DFT results

When L12 PtNi3 (Pm-3m) is calculated with PBEsol+DMFT, the largest long-lived d-shell local moment in the paramagnetic state is 0.305 μB and the largest unscreened (instantaneous) d-shell local moment is 1.053 μB.